r²SCAN gives an O atom (bonded to 2 Ga and 1 Zn; 2.55 Å from the defect) at an O vacancy holding two H (charge 0; as two H on metals; the missing O was bonded to 2 In, 1 Ga and 1 Zn; nearest metals In at 2.0 Å, Ga at 2.3 Å, In at 2.5 Å, Zn at 2.5 Å and Zn at 3.4 Å) in low-density a-InGaZnO4 (ρ = 4.75 g/cm³) (remark: not checked against measurements; a learned potential made the glass; with the core hole its sign may differ) an initial-state O 1s core-level binding energy shift relative to the O average in the defect-free film of 0.22 eV and an initial-state chemical shift of the O 1s XPS binding energy from the same atom's defect-free value of 0.09 eV.